Calculated properties

formula & space group & case & theory & result \\
\hline
TeAsCl & P63mc & -2.4% uniaxial strain along [1-100] & HSE06+D3 & average transverse strain 0.645 % \\
monoclinic N & C2/c, monoclinic & at a pressure of 2 GPa & SevenNet-0+D3(BJ) (machine-learned potential) & lowest q = 0 optical phonon frequency ν_opt (minus sign if imaginary) 102.0 cm^-1 \\